DFT results

With DFT-r2SCAN, we obtain for Ca4As2BrI (R-3m) (cell parameters taken from Sr4As2BrI) a calculated electronic band gap of 2.2 eV. Calculations on BiScO2S (P4mm) with DFT-r2SCAN yield a softest optical mode frequency at q = 0 (negative if unstable) of 30.00 cm-1, a mean electronic dielectric constant ε_∞ of 6.569, a mean long-wavelength refractive index of 2.563 and an extraordinary minus ordinary refractive index of -0.326. With MACE-MPA-0 (machine-learned potential), we obtain for the Ru-Pd compound RuPd5 (P-62m) (uniaxial [11-20] strain of +3%) a cell volume per atom of 15 Å^3/atom. Calculations on the gallium indium nitride GaIn4N5 (I-4m2) with DFT-HSE06 yield an electron band mass of 0.08 m₀. With DFT-PBEsol, we obtain for the hafnium zirconium oxide HfZrO4 (P2/c) a calculated lowest direct band-gap energy E_dir of 4.175 eV. With HISS, we obtain for the lead magnesium tin selenide Pb2MgSnSe4 (P2/m) (uniaxial ε_[010] = +2.25%, ε_⊥ = 0) a calculated lowest direct band-gap energy E_dir of 0.340 eV. Calculations on the copper cadmium zinc sulfide Cu3CdZn2S6 (P3m1) with MACE-MPA-0 (machine-learned potential) (remark: without LO-TO splitting) yield a highest Γ-point phonon frequency of 320 cm-1. Calculations on the rubidium potassium sodium bromide RbK2NaBr4 (P2/m) ((001) in-plane biaxial strain of +1.5%) with r2SCAN+D3(BJ)-ATM yield a cell volume per atom of 35 Å^3/atom. With DD-PBE0, we obtain for BBr3 (P6_3/m) (4 GPa) a calculated lowest direct band-gap energy E_dir of 5.684 eV. With MEAM (force field), we obtain for L12 MnNi3 (Pm-3m) (-2% uniaxial strain along [001]) an energy relative to the unstrained structure of 1.841 meV per atom and an axial stress under uniaxial loading (tensile positive) of -2.576 GPa. With DFT-HSE06, we obtain for CaC2-type BaO2 ([001]–[110] shear strain: +1.5%) a mean nearest-neighbour (NN) spacing of 1.877 Å, a shortest Ba nearest-neighbour distance of 2.695 Å and a longest Ba–neighbour distance in the first coordination sphere of 2.790 Å. With DFT-PBEsol, we obtain for K3HCl2 (P-3m1) (uniaxial [11-20] strain of +1.5%) an energy relative to the unstrained structure of 0.378 meV per atom and an axial stress under uniaxial loading (tensile positive) of 0.289 GPa. With sX-LDA, we obtain for the calcium fluoride CaF2 (Pnnm) a calculated electronic band gap of 8.9 eV. In the lab, CaF2 (Fm-3m) shows a band gap of 11.6 eV (band edge from absorption shoulder above the 11.2 eV exciton peak, VUV optical spectroscopy). Calculations on the yttrium indium nitride Y5InN6 (P2/m) ((010) in-plane biaxial strain of +0.8%) with DFT-HSE06 yield a longest Y–neighbour distance in the first coordination sphere of 2.473 Å and a lattice strain Δd/d_0 of the (010) planes of -0.410 %. With PET-OMat-S (machine-learned potential), we obtain for Cd2HgZnSTe3 (Amm2) a shear modulus (VRH average) of 14.51 GPa, a Young's modulus (Voigt–Reuss–Hill average) of 38.60 GPa, a highest Gamma-point phonon wavenumber of the calculated cell of 222.8 cm-1, a formation energy referenced to the Amm2 phases of Cd3ZnSTe3 and Hg3ZnSTe3 of -4.688 meV per atom, a ν_H of 0.331 and a longitudinal sound velocity v_l (polycrystalline) of 3.129 km s⁻¹. With DFT-r2SCAN, we obtain for Mg4Pb2Se5S (C2/m) a cell volume per atom of 23 Å^3/atom. With PBEsol+DMFT, we obtain for La2Mn2O3Se2 (I4/mmm) a long-time d-shell moment in the paramagnet (maximum over sites) of 4.779 μ_B and a maximum equal-time d-shell moment of 4.802 μ_B. With DFT-PBEsol, we obtain for Zn6Se5S (P31m) a mean electronic dielectric constant ε_∞ of 7.044, an average κ_L at 300 K of 14.25 W/mK, a lattice thermal conductivity perpendicular to the c axis at 300 K of 14.07 W/mK, a κ_L,c(300 K) of 14.62 W/mK, an isotopically pure lattice thermal conductivity κ_pure at 300 K, averaged over x, y and z of 14.74 W/mK and a mean long-wavelength refractive index of 2.654. With vdW-DF3-opt1, we obtain for CaNbNO2 (I4cm) a cell volume per atom of 12 Å^3/atom. Calculations on CaAg4P2 (Cmmm) (at 2.5 GPa) with DFT-PBEsol yield a cell volume per atom of 17 Å^3/atom. Calculations on CoFI (P2_1/m) with DFT-r2SCAN (remark: doubtful: it includes the strain energy of another functional's geometry) yield an E_f of -1.2 eV/atom. With DFT (LDA), we obtain for In2TeMoO8 (Cmmm) (remark: doubtful: it includes the strain energy of another functional's geometry) an E_f of -1.9 eV/atom. With DFT-r2SCAN, we obtain for the Mg-Au-Zn compound Mg2Au3Zn3 (Amm2) (cell parameters taken from Mg2Ir3Zn3) a mean nearest-neighbour (NN) spacing of 2.610 Å and a mean distance d_avg of the 12 nearest atoms from the Au site of 2.743 Å. Calculations on MgAgBr3 (R-3) with DFT-PBEsol yield an E_f of -1.1 eV/atom.